Calculated properties

When a 4-layer stack of H-MoTe2 in AbA CaC AbA BaB stacking (registry given bottom first, anions in caps) is calculated with r2SCAN+rVV10 (remark: not checked against measurements), the share of the CBM partial charge density in layer 1 from the bottom is 12 %, the share of the CBM partial charge density in layer 2 from the bottom is 40 %, the share of the CBM partial charge density in layer 3 from the bottom is 33 % and the share of the CBM partial charge density in layer 4 from the bottom is 14 %.
We ran rev-vdW-DF2//r2SCAN+rVV10 on the etch reaction AlF3(s) + 2 NMe3(g) → AlF3(NMe3)2(g) of AlF3 bulk [R-3c] (remark: only r2SCAN+rVV10 has a lab check's verdict) and found that its overall reaction energy per removed atom is 0.02 eV.